Calculated properties

the gas-phase dissociative electron attachment e⁻ + InEtCl → InCl + C2H5⁻ by r2SCAN-D4//ωB97X-D3(BJ) (remark: not checked against measurements) → thermochemical threshold energy at 0 K 0.87 eV
gas-phase electron-impact dissociative ionization e + P(NCO)3 → P(NCO)2⁺ + NCO + 2e by ωB97M-V//ωB97X-D3(BJ) (remark: not checked against measurements) → thermochemical threshold energy at 0 K 11.32 eV
AlHCl + F⁺ + 2e⁻ channel in the electron ionization of gas-phase AlHFCl by ωB97M-V//ωB97X-D3(BJ) (remark: not checked against measurements) → thermochemical threshold energy at 0 K 24.18 eV
TeOCl2 + O⁺ + 2e⁻ channel in the electron ionization of gas-phase TeO2Cl2 by CCSD(T)//ωB97X-D3(BJ) (remark: not checked against measurements) → thermochemical threshold energy at 0 K 15.63 eV
gas-phase ion-pair formation e⁻ + MoCl2(OEt) → MoCl2⁻ + OEt⁺ (rearranged) + e⁻ by CCSD(T)//ωB97X-D3(BJ) (remark: not checked against measurements) → thermochemical threshold energy at 0 K 7.84 eV
gas-phase electron-impact dissociative ionization e + CrBr3 → CrBr2⁺ + Br + 2e by PBE0-D3(BJ)//ωB97X-D3(BJ) (remark: not checked against measurements) → thermochemical threshold energy at 0 K 11.66 eV
gas-phase dissociative electron attachment e⁻ + Zr(OEt) → Zr + OEt⁻ by CCSD(T)//ωB97X-D3(BJ) (remark: not checked against measurements; an atom's spin-orbit lowering may be too small) → thermochemical threshold energy at 0 K 3.30 eV
gas-phase dissociative electron attachment e⁻ + n-C3F7I → n-C3F7⁻ + I, parent molecule: heptafluoro-1-iodopropane by ωB97M-V//ωB97X-D3(BJ) (remark: not checked against measurements) → thermochemical threshold energy at 0 K 0.11 eV
gas-phase dissociative ionization e⁻ + IrMeCl2 → IrCl2 + CH3⁺ + 2 e⁻ by CCSD(T)//ωB97X-D3(BJ) (remark: not checked against measurements) → thermochemical threshold energy at 0 K 12.16 eV
the gas-phase dissociative electron attachment e⁻ + SnI3 → SnI2⁻ + I by CCSD(T)//ωB97X-D3(BJ) (remark: not checked against measurements) → thermochemical threshold energy at 0 K -0.96 eV
gas-phase dissociative electron attachment e⁻ + ZrCl2(OMe) → ZrCl(OMe) + Cl⁻ by ωB97M-V//ωB97X-D3(BJ) (remark: not checked against measurements; a ground state's spin is unsure) → thermochemical threshold energy at 0 K 1.83 eV
ionizing electron–WCl3(NH2) collision producing WCl3 + NH2⁺ + 2e in the gas phase by r2SCAN-D4//ωB97X-D3(BJ) (remark: not checked against measurements) → thermochemical threshold energy at 0 K 14.66 eV
gas-phase dissociative ionization e⁻ + TaCl4(NMe2) → TaCl3(NMe2)⁺ + Cl + 2 e⁻ by PBE0-D3(BJ)//ωB97X-D3(BJ) (remark: not checked against measurements) → thermochemical threshold energy at 0 K 10.17 eV
gas-phase dissociative electron attachment e⁻ + SiMe2Cl2 → SiMeCl2⁻ + CH3 by PBE0-D3(BJ)//ωB97X-D3(BJ) (remark: not checked against measurements) → thermochemical threshold energy at 0 K 1.78 eV
gas-phase ion-pair formation e⁻ + Sn(O)Me2 → SnMe2⁺ + O⁻ + e⁻ by CCSD(T)//ωB97X-D3(BJ) (remark: not checked against measurements) → thermochemical threshold energy at 0 K 10.09 eV
Br⁻ formation from gas-phase YBr by electron attachment with loss of atomic Y by B2GP-PLYP-D3(BJ)//ωB97X-D3(BJ) (remark: not checked against measurements; an atom's spin-orbit lowering may be too small) → thermochemical threshold energy at 0 K 1.43 eV
gas-phase dissociative electron attachment e⁻ + Te(SiMe3)Cl → TeCl⁻ + SiMe3 by ωB97M-V//ωB97X-D3(BJ) (remark: not checked against measurements) → thermochemical threshold energy at 0 K 0.60 eV
the gas-phase dissociative ionization e⁻ + FeH(CO)3 → FeH(CO)2⁺ + CO + 2 e⁻ by PBE0-D3(BJ)//ωB97X-D3(BJ) (remark: not checked against measurements; a ground state's spin is unsure; a structure keeps a stray imaginary mode) → thermochemical threshold energy at 0 K 9.08 eV
gas-phase dissociative ionization e⁻ + c-C3F6 → C3F5 (SMILES F[C]1C(F)(F)C1(F)F) + F⁺ + 2 e⁻, parent molecule: hexafluorocyclopropane by CCSD(T)//ωB97X-D3(BJ) → thermochemical threshold energy at 0 K 22.32 eV
Br⁻ formation from gas-phase TiBr by electron attachment with loss of atomic Ti by B2GP-PLYP-D3(BJ)//ωB97X-D3(BJ) (remark: not checked against measurements; a ground state's spin is unsure) → thermochemical threshold energy at 0 K 0.42 eV
the gas-phase ion-pair formation e⁻ + ReO3H → ReO2H⁺ + O⁻ + e⁻ by CCSD(T)//ωB97X-D3(BJ) (remark: not checked against measurements; some of this molecule's thresholds have a large triples correction) → thermochemical threshold energy at 0 K 14.62 eV
reaction C2HF5(g) + e⁻ → C2F5⁻(g) + H(g), parent molecule: pentafluoroethane by r2SCAN-D4//ωB97X-D3(BJ) (remark: not checked against measurements) → thermochemical threshold energy at 0 K 2.49 eV
dipolar dissociation (DD) channel e + C2F5COF → F⁻ + [CF2CF2CFO]⁺ + e (gas phase, rearranged cation), parent molecule: pentafluoropropionyl fluoride by ωB97M-V//ωB97X-D3(BJ) (remark: not checked against measurements) → thermochemical threshold energy at 0 K 10.73 eV
gas-phase dissociative electron attachment e⁻ + Ru(allyl)Br(CO)2 → Ru(allyl)(CO)2⁻ + Br by PBE0-D3(BJ)//ωB97X-D3(BJ) (remark: not checked against measurements) → thermochemical threshold energy at 0 K 0.94 eV